MgSc2In [Pmmm], neutral Mg interstitial, 32-atom cell, from the pure elements / TM (remark: doubtful: it includes the strain energy of another functional's geometry) / energy of formation: 2.7 eV
hexagonal C3Mo2W [P-62m, #189], point defect Mo_W (q = 0), 36-atom supercell, elemental reference states / PET-OMAD-S (machine-learned potential) / energy of formation: 0.0 eV
triclinic N2Zr5 [P-1, #2], point defect V_N (q = 0), 28-atom supercell, N-rich conditions / MACE-MPA-0 (machine-learned potential) / energy of formation: 3.9 eV
rhombohedral Ge3Pt4SiTi4 [R3m, #160], point defect V_Pt (q = 0) (site 3 of 4), 36-atom supercell, elemental reference states / DFT-HSE06 (remark: doubtful: it includes the strain energy of another functional's geometry) / energy of formation: 4.2 eV
Ca2GeP2 [Cmc21], neutral P vacancy (5-fold site), 30-atom cell, from the pure elements / DFT-HSE06 (remark: doubtful: it includes the strain energy of another functional's geometry) / energy of formation: 1.9 eV
monoclinic HgMg2S5Zn2 [Cm, #8], point defect V_Mg (q = 0) (site 1 of 2), 30-atom supercell, elemental reference states / SevenNet-l3i5 (machine-learned potential) / energy of formation: 4.8 eV
monoclinic Ge2Si3Sn [Pm, #6], point defect V_Sn (q = 0) (next to 1 Ge and 3 Si), 24-atom supercell, elemental reference states / rMS-RPBEl (remark: doubtful: it includes the strain energy of another functional's geometry) / energy of formation: 1.3 eV
rhombohedral In3MgPd3 [R-3m, #166], point defect V_In (q = 0), 28-atom supercell, elemental reference states / DFT-HSE06 (remark: doubtful: it includes the strain energy of another functional's geometry) / energy of formation: 1.6 eV
rhombohedral Ca2FeLaO6 [R-3, #148], point defect V_O (q = 0), 40-atom supercell, elemental reference states / DFT-PBEsol (remark: not the ground state) / energy of formation: 1.9 eV
monoclinic Ir3Ru3W2 [Pm, #6], point defect W_Ir (q = 0) (site 1 of 3), 32-atom supercell, elemental reference states / DFT-HSE06 (remark: doubtful: it includes the strain energy of another functional's geometry) / energy of formation: 1.9 eV
monoclinic Ni3RuSi4Ti4 [Pm, #6], point defect Si_Ti (q = 0) (site 2 of 4), 24-atom supercell, elemental reference states / WC (remark: doubtful: it includes the strain energy of another functional's geometry) / energy of formation: 2.4 eV
tetragonal Al4Ru5Ta [P4/mmm, #123], point defect Ru_Ta (q = 0), 40-atom supercell, elemental reference states / DFT-HSE06 (remark: doubtful: it includes the strain energy of another functional's geometry) / energy of formation: 3.0 eV
Mn2Cr3AlS8 [R-3m], neutral Al-on-Mn antisite, 28-atom cell, from the pure elements / DFT-HSE06 (remark: doubtful: it includes the strain energy of another functional's geometry) / energy of formation: 0.7 eV
Mg3Rh3Ge [R-3m], neutral Ge vacancy, 28-atom cell, from the pure elements / vdW-DF-cx (remark: doubtful: it includes the strain energy of another functional's geometry) / energy of formation: 3.7 eV
tetragonal Ge5La8Si [I-4, #82], point defect H_i (q = 0), 28-atom supercell, elemental reference states / DFT-PBEsol / energy of formation: -0.3 eV
orthorhombic AlAs4Ga2In [Amm2, #38], point defect V_Ga (q = 0), 64-atom supercell, elemental reference states / DFT-HSE06 (remark: doubtful: it includes the strain energy of another functional's geometry) / energy of formation: 4.3 eV
Y3Ni8Ga [Cm], neutral Y vacancy (next to 3 Ga, 12 Ni and 1 Y), 36-atom cell, from the pure elements / DFT-r2SCAN / energy of formation: 1.6 eV
trigonal Cl6InSb [P312, #149], point defect Sb_i (q = 0), 24-atom supercell, elemental reference states / rVV10 / energy of formation: 1.7 eV
Ga8As3Sb5 [Pm], neutral Ga vacancy (site 5 of 8), 32-atom cell, from the pure elements / DFT-PBEsol / energy of formation: 1.7 eV
Hf3TiSe8 [P-3m1], neutral Ti interstitial, 36-atom cell, from the pure elements / PET-OMAD-S+D3(BJ) (machine-learned potential) / energy of formation: -1.5 eV
rhombohedral AuMgY4Zn2 [R-3m, #166], point defect Y_Mg (q = 0), 32-atom supercell, elemental reference states / DFT-HSE06 (remark: doubtful: it includes the strain energy of another functional's geometry) / energy of formation: 1.4 eV
tetragonal Pd14ScV [P4/mmm, #123], point defect v_Pd (q = 0) (site 3 of 5), 32-atom supercell, elemental reference states / DFT-r2SCAN / energy of formation: 1.6 eV
trigonal Al4Ga2N5P [P3m1, #156], point defect V_Al (q = 0) (site 3 of 4), 36-atom supercell, elemental reference states / PET-OMat-S (machine-learned potential) / energy of formation: 7.0 eV
Ga2AlTe3 [C2/m], neutral Xe interstitial, 36-atom cell, from the pure elements / rVV10 / energy of formation: 3.4 eV
hexagonal AlCTaTi [P-6m2, #187], point defect Ne_i (q = 0), 32-atom supercell, elemental reference states / r²SCAN+D3(BJ)+SOC (remark: doubtful: it includes the strain energy of another functional's geometry) / energy of formation: 5.3 eV
rhombohedral In3Te4Y [R-3m, #166], point defect V_In (q = 0) (site 1 of 2), 32-atom supercell, elemental reference states / r²SCAN+SOC (remark: doubtful: it includes the strain energy of another functional's geometry) / energy of formation: 0.8 eV
trigonal Ga3InS2Se2 [P-3m1, #164], point defect V_In (q = 0), 48-atom supercell, elemental reference states / r²SCAN+D3(BJ) / energy of formation: 3.1 eV
V3Mo5N8 [P-3m1], neutral V-on-Mo antisite (site 2 of 3), 32-atom cell, from the pure elements / DFT-r2SCAN / energy of formation: -1.4 eV
tetragonal Hf2Ir2La [I4/mmm, #139], point defect La_i (q = 0), 25-atom supercell, elemental reference states / DFT-PBEsol / energy of formation: 3.0 eV
triclinic Pt5SbSr [P-1, #2], point defect Sb_Pt (q = 0) (site 2 of 5), 42-atom supercell, elemental reference states / DFT-r2SCAN / energy of formation: 0.9 eV
rhombohedral Mo3Ta4 [R-3m, #166], point defect Ta_Mo (q = 0) (next to 1 Mo and 7 Ta), 28-atom supercell, Mo-rich conditions / rMS-RPBEl (remark: doubtful: it includes the strain energy of another functional's geometry) / energy of formation: 0.8 eV
Ta4InC2As [P-6m2], neutral In-on-As antisite, 32-atom cell, from the pure elements / r²SCAN+SOC / energy of formation: 2.1 eV